DFT results

Hf₂Au, (110) thin film, thickness ~9 Å, Cd replacing the outermost Au atoms; DFT-PBEsol; WF 4.36 eV
(112̄0)-oriented ordered NiSb₀.₅As₀.₅ surface (space group P6̄m2), 5.6 Å thin film; DFT-PBEsol; mean distance to the closest neighbouring atom 2.393 Å; distance between the top and bottom atomic planes of the slab 4.082 Å; closest atom–atom distance 2.330 Å
InGaPAs (space group I212121), Si substituting for As, 1 in 8; PBE+D3 (remark: doubtful: it includes the strain energy of another functional's geometry); energy of substitution 1.45 eV
ullmannite-type PdSbSe; DFT-PBE (remark: doubtful: it includes the strain energy of another functional's geometry); E_f -0.34 eV per atom
Li2PdP2O7 (space group Imma), F substituting for O (site 2 of 3), 1 in 14; DFT-PBE; total spin moment per cell 1 μ_B; maximum local spin moment 0.621 μ_B
SiGe (space group P3m1), neutral Ge vacancy, 36-atom cell; DFT-PBE (remark: doubtful); total spin moment per cell 0.500 μ_B; maximum local spin moment 0.193 μ_B
(110)-oriented B3 AlAs surface, 10.1 Å thin film; DFT-PBE; surface energy 0.71 J/m2
fluorite-type PtAl₂ (space group Fm3̄m), neutral Al antisite on the Pt site, supercell size: 24 atoms, chemical potential limit: Al-rich; DFT (r2SCAN) (remark: doubtful: it includes the strain energy of another functional's geometry); defect formation energy 0.10 eV
(110)-oriented half-Heusler LiMgAs surface, 8.8 Å thin film; DFT-PBE; electron affinity χ 3.07 eV
Si₃C (space group P4̄m2), Ga incorporated on the Si sublattice (next to 4 Si), doped at 1 in 24, biaxially strained by +1.2% in the (001) plane; rev-vdW-DF2; energy of substitution 0.74 eV
(110)-oriented zinc-blende InP surface (space group F4̄3m), 8.2 Å thin film; PBE+D3 (remark: doubtful: it includes the strain energy of another functional's geometry); surface energy 0.79 J/m2 [experiment: surface energy = 0.86 J/m² (single crystal, (110) face, indentation bend fracture)]
TiCrI₆ (space group R3), freestanding sheet, 3-layer; LDA+U; maximum local spin moment 3.528 μ_B
I-AuBr; HSE06+D3(BJ)-ATM; theoretical E_gap 2.53 eV
(112̄0)-oriented LiMnS₂ surface (space group R3̄m), 7.0 Å thin film; DFT-PBE (remark: not the ground state); surface energy 0.50 J/m2
CdHgSeTe (space group P3m1), Cu incorporated on the Cd sublattice, sublattice concentration 1/9; DFT-PBEsol; a-axis lattice constant 4.421 Å; c 7.290 Å; average bond length at the dopant site (4 nearest neighbors) 2.501 Å; atomic volume change ΔΩ/Ω0 -2.000 %
(112̄0)-oriented Cu₂InAlO₄ surface (space group P3̄m1), 6.1 Å thin film; PBE+D3; electron affinity χ 4.22 eV